Computed values

Compound & Space group & Case & Method & Remark & ΔP$_{min}$, lowest principal value of the transition-state elastic dipole tensor less the orientational average of the ground-state one (P > 0 for expansion) [eV] & ΔP$_2$ (ΔP$_1$ ≤ ΔP$_2$ ≤ ΔP$_3$), principal values of the saddle-point elastic dipole minus the orientation-averaged ground-state dipole, positive = expansive [eV] & Highest principal value of the activation elastic dipole tensor (saddle point minus orientation-averaged ground state, positive for expansion) [eV] \\
\hline
HfSiO4 & I41/amd & Sb migration by the interstitial mechanism, path: the lowest for long-range travel along one line, charge -1 & r2SCAN meta-GGA & a rival form or path lies close; not checked against measurements & -10.5 & -0.6 & 7.2 \\